PBEsol on HSE06 geometries predicts that Mg on Ga's site next to Mg on Ga's site in wurtzite GaN [P63mc] (charge -1, spin 1/2, about Cs symmetry, nucleus: Ga with 4 N at 1.92 to 1.97 Å, 4.53 Å from the atom with the most spin, mean of 2 alike) has a ⁶⁹Ga quadrupole coupling constant of -8.73 MHz and a spin density integrated over the atom's Voronoi cell of 0.001 electrons.